DFT results

Formula  Space group  Case  Method  Remark  Result
hexagonal gallium nitride  -  sulfur on the nitrogen site, [defect] = 1×10²⁰ cm⁻³, q = +1, ignoring scattering from mobile carriers  HSE06 (partly with r2SCAN force constants) + T-matrix and Boltzmann transport  the same calculation in r2SCAN missed its lab check on dopants that give free carriers  mean phonon-defect scattering rate from the mass change alone (1 THz) 0.0028 ns⁻¹; mean phonon-defect scattering rate from the mass change alone (1.5 THz) 0.014 ns⁻¹; mean phonon-defect scattering rate from the mass change alone (2 THz) 0.046 ns⁻¹; mean phonon-defect scattering rate from the mass change alone (3 THz) 0.25 ns⁻¹; mean phonon-defect scattering rate from the mass change alone (4 THz) 1.0 ns⁻¹; mean phonon-defect scattering rate from the mass change alone (6 THz) 1.3 ns⁻¹
wurtzite InN  P63mc  Ge on In's site, charge +1, no free-carrier scattering, 1e20 defects/cm³  HSE06 (partly with r2SCAN force constants) + T-matrix and Boltzmann transport  the same calculation in r2SCAN missed its lab check on dopants that give free carriers  mean phonon-defect scattering rate from the mass change alone (0.5 THz) 0.0024 ns⁻¹; mean phonon-defect scattering rate from the mass change alone (1 THz) 0.038 ns⁻¹; mean phonon-defect scattering rate from the mass change alone (1.5 THz) 0.20 ns⁻¹; mean phonon-defect scattering rate from the mass change alone (2 THz) 0.65 ns⁻¹; mean phonon-defect scattering rate from the mass change alone (3 THz) 7.4 ns⁻¹; mean phonon-defect scattering rate from the mass change alone (4 THz) 18 ns⁻¹